crystal  space group  theory  result
Ag2 Mg3 Pd1  #123  r2SCAN  zz component of the Pd electric-field-gradient tensor in its principal axis system 1.03 ×10²¹ V/m²; EFG asymmetry parameter η at the Pd site 0.00; Pd quadrupolar coupling constant CQ (absolute value) 16.5 MHz; highest NQR transition frequency for Pd 4.95 MHz
Ga2 Y1  #191  r2SCAN  zz component of the Y electric-field-gradient tensor in its principal axis system 1.47 ×10²¹ V/m²; EFG asymmetry parameter η at the Y site 0.00; zz component of the Ga electric-field-gradient tensor in its principal axis system 0.72 ×10²¹ V/m²; EFG asymmetry parameter η at the Ga site 0.00; Ga quadrupolar coupling constant CQ (absolute value) 2.97 MHz; highest NQR transition frequency for Ga 1.49 MHz
Al1 Ir1 Zr4  #97  r2SCAN  zz component of the Zr electric-field-gradient tensor in its principal axis system 8.30 ×10²¹ V/m²; EFG asymmetry parameter η at the Zr site 0.84; Zr quadrupolar coupling constant CQ (absolute value) 35.3 MHz; highest NQR transition frequency for Zr 9.58 MHz; zz component of the Al electric-field-gradient tensor in its principal axis system 0.93 ×10²¹ V/m²; EFG asymmetry parameter η at the Al site 0.00
Ge1 K1 Rb1 Se2 Te1  #12  r²SCAN+rVV10  zz component of the Rb electric-field-gradient tensor in its principal axis system 2.81 ×10²¹ V/m²; EFG asymmetry parameter η at the Rb site 0.88; Rb quadrupolar coupling constant CQ (absolute value) 9.08 MHz; highest NQR transition frequency for Rb 5.09 MHz; zz component of the K electric-field-gradient tensor in its principal axis system -1.55 ×10²¹ V/m²; EFG asymmetry parameter η at the K site 0.71
C₁₃H₁₁CoNO₆  #2  r²SCAN+rVV10  zz component of the N electric-field-gradient tensor in its principal axis system -6.27 ×10²¹ V/m²; EFG asymmetry parameter η at the N site 0.10; N quadrupolar coupling constant CQ (absolute value) 3.10 MHz; highest NQR transition frequency for N 2.40 MHz; zz component of the Co electric-field-gradient tensor in its principal axis system -8.74 ×10²¹ V/m²; EFG asymmetry parameter η at the Co site 0.23
trithorium tetraphosphide (Th₃P₄)  #220  r2SCAN  zz component of the Th electric-field-gradient tensor in its principal axis system 3.03 ×10²¹ V/m²; EFG asymmetry parameter η at the Th site 0.00; Th quadrupolar coupling constant CQ (absolute value) 228 MHz; highest NQR transition frequency for Th 68.3 MHz; zz component of the P electric-field-gradient tensor in its principal axis system -0.40 ×10²¹ V/m²; EFG asymmetry parameter η at the P site 0.00
Ag2 As1 Au1 S4  #82  r2SCAN  zz component of the As electric-field-gradient tensor in its principal axis system 0.39 ×10²¹ V/m²; EFG asymmetry parameter η at the As site 0.00; As quadrupolar coupling constant CQ (absolute value) 2.94 MHz; highest NQR transition frequency for As 1.47 MHz; zz component of the S electric-field-gradient tensor in its principal axis system 19.1 ×10²¹ V/m²; EFG asymmetry parameter η at the S site 0.20
Ga1 Ru1 V2  #71  r2SCAN  zz component of the V electric-field-gradient tensor in its principal axis system 1.40 ×10²¹ V/m²; EFG asymmetry parameter η at the V site 0.84; V quadrupolar coupling constant CQ (absolute value) 1.76 MHz; highest NQR transition frequency for V 0.349 MHz; zz component of the Ru electric-field-gradient tensor in its principal axis system 8.04 ×10²¹ V/m²; EFG asymmetry parameter η at the Ru site 0.18
F5 Pb2 Rb1  #71  r2SCAN  zz component of the Rb electric-field-gradient tensor in its principal axis system -1.80 ×10²¹ V/m²; EFG asymmetry parameter η at the Rb site 0.25; Rb quadrupolar coupling constant CQ (absolute value) 5.80 MHz; highest NQR transition frequency for Rb 2.93 MHz; zz component of the Pb electric-field-gradient tensor in its principal axis system -10.2 ×10²¹ V/m²; EFG asymmetry parameter η at the Pb site 0.34
La1 Ni1 Pd1 Si2  #119  r2SCAN  zz component of the La electric-field-gradient tensor in its principal axis system -0.43 ×10²¹ V/m²; EFG asymmetry parameter η at the La site 0.00; La quadrupolar coupling constant CQ (absolute value) 2.16 MHz; highest NQR transition frequency for La 0.462 MHz; zz component of the Ni electric-field-gradient tensor in its principal axis system 0.19 ×10²¹ V/m²; EFG asymmetry parameter η at the Ni site 0.00
F6 In1 K3  #201  r2SCAN  zz component of the In electric-field-gradient tensor in its principal axis system -0.58 ×10²¹ V/m²; EFG asymmetry parameter η at the In site 0.00; In quadrupolar coupling constant CQ (absolute value) 10.8 MHz; highest NQR transition frequency for In 1.80 MHz; zz component of the F electric-field-gradient tensor in its principal axis system 6.46 ×10²¹ V/m²; EFG asymmetry parameter η at the F site 0.15
NH₄NaPO₃F·H₂O  #7  r²SCAN+rVV10  zz component of the N electric-field-gradient tensor in its principal axis system 0.44 ×10²¹ V/m²; EFG asymmetry parameter η at the N site 0.70; N quadrupolar coupling constant CQ (absolute value) 0.218 MHz; highest NQR transition frequency for N 0.202 MHz; zz component of the F electric-field-gradient tensor in its principal axis system 16.1 ×10²¹ V/m²; EFG asymmetry parameter η at the F site 0.06
Bi4 Cu3 O12 Sr1  #204  r²SCAN+U  zz component of the Sr electric-field-gradient tensor in its principal axis system 0.00 ×10²¹ V/m²; zz component of the Bi electric-field-gradient tensor in its principal axis system -2.78 ×10²¹ V/m²; EFG asymmetry parameter η at the Bi site 0.00; Bi quadrupolar coupling constant CQ (absolute value) 28.3 MHz; highest NQR transition frequency for Bi 4.72 MHz; zz component of the Cu electric-field-gradient tensor in its principal axis system -6.94 ×10²¹ V/m²
Ti3IrSe8  R-3m  r²SCAN+rVV10  zz component of the Ti electric-field-gradient tensor in its principal axis system -3.15 ×10²¹ V/m²; EFG asymmetry parameter η at the Ti site 0.65; Ti quadrupolar coupling constant CQ (absolute value) 18.8 MHz; highest NQR transition frequency for Ti 3.85 MHz
V2Os2Al  I4/mmm  r2SCAN  zz component of the V electric-field-gradient tensor in its principal axis system 0.89 ×10²¹ V/m²; EFG asymmetry parameter η at the V site 0.00; V quadrupolar coupling constant CQ (absolute value) 1.12 MHz; highest NQR transition frequency for V 0.239 MHz; zz component of the Al electric-field-gradient tensor in its principal axis system -0.50 ×10²¹ V/m²; EFG asymmetry parameter η at the Al site 0.00
C₂₆H₂₉HgNO₃  #1  r²SCAN+rVV10  zz component of the N electric-field-gradient tensor in its principal axis system -11.6 ×10²¹ V/m²; EFG asymmetry parameter η at the N site 0.03; N quadrupolar coupling constant CQ (absolute value) 5.74 MHz; highest NQR transition frequency for N 4.35 MHz
ordered Ta₀.₅Nb₀.₅SiSb  #99  r2SCAN  zz component of the Ta electric-field-gradient tensor in its principal axis system -16.3 ×10²¹ V/m²; EFG asymmetry parameter η at the Ta site 0.00; Ta quadrupolar coupling constant CQ (absolute value) 1246 MHz; highest NQR transition frequency for Ta 267 MHz; zz component of the Nb electric-field-gradient tensor in its principal axis system -5.96 ×10²¹ V/m²; EFG asymmetry parameter η at the Nb site 0.00
Mg3BiSb  P-1  r²SCAN+rVV10  zz component of the Bi electric-field-gradient tensor in its principal axis system -15.9 ×10²¹ V/m²; EFG asymmetry parameter η at the Bi site 0.21; Bi quadrupolar coupling constant CQ (absolute value) 162 MHz; highest NQR transition frequency for Bi 26.9 MHz; zz component of the Sb electric-field-gradient tensor in its principal axis system 3.52 ×10²¹ V/m²; EFG asymmetry parameter η at the Sb site 0.36
Br2 Cl4 Rb2 Te1  #87  r²SCAN+rVV10  zz component of the Rb electric-field-gradient tensor in its principal axis system -0.58 ×10²¹ V/m²; EFG asymmetry parameter η at the Rb site 0.00; Rb quadrupolar coupling constant CQ (absolute value) 1.87 MHz; highest NQR transition frequency for Rb 0.935 MHz; zz component of the Te electric-field-gradient tensor in its principal axis system -8.45 ×10²¹ V/m²; EFG asymmetry parameter η at the Te site 0.00
Ag3 Hf1 Rb1 Se4  #215  r²SCAN+rVV10  zz component of the Rb electric-field-gradient tensor in its principal axis system 0.00 ×10²¹ V/m²; zz component of the Ag electric-field-gradient tensor in its principal axis system -3.81 ×10²¹ V/m²; EFG asymmetry parameter η at the Ag site 0.00; zz component of the Hf electric-field-gradient tensor in its principal axis system 0.00 ×10²¹ V/m²; zz component of the Se electric-field-gradient tensor in its principal axis system -12.8 ×10²¹ V/m²; EFG asymmetry parameter η at the Se site 0.00
Hf1 Rh2 Si1  #63  r2SCAN  zz component of the Rh electric-field-gradient tensor in its principal axis system 8.03 ×10²¹ V/m²; EFG asymmetry parameter η at the Rh site 0.32; zz component of the Hf electric-field-gradient tensor in its principal axis system -8.25 ×10²¹ V/m²; EFG asymmetry parameter η at the Hf site 0.24; Hf quadrupolar coupling constant CQ (absolute value) 673 MHz; highest NQR transition frequency for Hf 143 MHz
Ba3 O9 Sc2 W1  #164  r2SCAN  zz component of the Sc electric-field-gradient tensor in its principal axis system 0.25 ×10²¹ V/m²; EFG asymmetry parameter η at the Sc site 0.00; Sc quadrupolar coupling constant CQ (absolute value) 1.35 MHz; highest NQR transition frequency for Sc 0.288 MHz; zz component of the W electric-field-gradient tensor in its principal axis system 2.39 ×10²¹ V/m²; EFG asymmetry parameter η at the W site 0.00
Ag1 Ce1 Cl6 Cs1  #163  r²SCAN+rVV10  zz component of the Cs electric-field-gradient tensor in its principal axis system -6.66 ×10²¹ V/m²; EFG asymmetry parameter η at the Cs site 0.00; Cs quadrupolar coupling constant CQ (absolute value) 0.552 MHz; highest NQR transition frequency for Cs 0.118 MHz; zz component of the Ag electric-field-gradient tensor in its principal axis system 0.80 ×10²¹ V/m²; EFG asymmetry parameter η at the Ag site 0.00
PbTaF7  P21/m  r2SCAN  zz component of the Pb electric-field-gradient tensor in its principal axis system -4.05 ×10²¹ V/m²; EFG asymmetry parameter η at the Pb site 0.47; zz component of the Ta electric-field-gradient tensor in its principal axis system -4.71 ×10²¹ V/m²; EFG asymmetry parameter η at the Ta site 0.31; Ta quadrupolar coupling constant CQ (absolute value) 361 MHz; highest NQR transition frequency for Ta 76.5 MHz
F8 K2 Mg3  #12  r2SCAN  zz component of the K electric-field-gradient tensor in its principal axis system -2.83 ×10²¹ V/m²; EFG asymmetry parameter η at the K site 0.38; K quadrupolar coupling constant CQ (absolute value) 4.13 MHz; highest NQR transition frequency for K 2.11 MHz
manganese orthostannate (Mn₂SnO₄)  #55  r²SCAN+U  zz component of the Mn electric-field-gradient tensor in its principal axis system -3.33 ×10²¹ V/m²; EFG asymmetry parameter η at the Mn site 0.56; Mn quadrupolar coupling constant CQ (absolute value) 26.6 MHz; highest NQR transition frequency for Mn 7.56 MHz; zz component of the Sn electric-field-gradient tensor in its principal axis system 7.42 ×10²¹ V/m²; EFG asymmetry parameter η at the Sn site 0.69
Sc3PdO  Cmcm  r2SCAN  zz component of the O electric-field-gradient tensor in its principal axis system 1.66 ×10²¹ V/m²; EFG asymmetry parameter η at the O site 0.22; O quadrupolar coupling constant CQ (absolute value) 1.03 MHz; highest NQR transition frequency for O 0.306 MHz
K6 Mn1 Se4  #186  r²SCAN+rVV10  zz component of the Mn electric-field-gradient tensor in its principal axis system 0.21 ×10²¹ V/m²; EFG asymmetry parameter η at the Mn site 0.00; Mn quadrupolar coupling constant CQ (absolute value) 1.70 MHz; highest NQR transition frequency for Mn 0.511 MHz
V12Fe3Ni  Pmmm  r2SCAN  zz component of the Ni electric-field-gradient tensor in its principal axis system -0.45 ×10²¹ V/m²; EFG asymmetry parameter η at the Ni site 0.54; Ni quadrupolar coupling constant CQ (absolute value) 1.75 MHz; highest NQR transition frequency for Ni 0.917 MHz
C₅H₁₀ClN₃  #19  r²SCAN+rVV10  zz component of the Cl electric-field-gradient tensor in its principal axis system -2.30 ×10²¹ V/m²; EFG asymmetry parameter η at the Cl site 0.70; Cl quadrupolar coupling constant CQ (absolute value) 4.54 MHz; highest NQR transition frequency for Cl 2.45 MHz
Cu₂C₅NH₄SCl  #7  r2SCAN  zz component of the N electric-field-gradient tensor in its principal axis system -6.08 ×10²¹ V/m²; EFG asymmetry parameter η at the N site 0.05; N quadrupolar coupling constant CQ (absolute value) 3.00 MHz; highest NQR transition frequency for N 2.29 MHz; zz component of the S electric-field-gradient tensor in its principal axis system 17.1 ×10²¹ V/m²; EFG asymmetry parameter η at the S site 0.38
ordered W₀.₅Mo₀.₅C  #25  r2SCAN  zz component of the W electric-field-gradient tensor in its principal axis system -18.3 ×10²¹ V/m²; EFG asymmetry parameter η at the W site 0.14; zz component of the Mo electric-field-gradient tensor in its principal axis system -6.02 ×10²¹ V/m²; EFG asymmetry parameter η at the Mo site 0.12; Mo quadrupolar coupling constant CQ (absolute value) 3.20 MHz; highest NQR transition frequency for Mo 0.958 MHz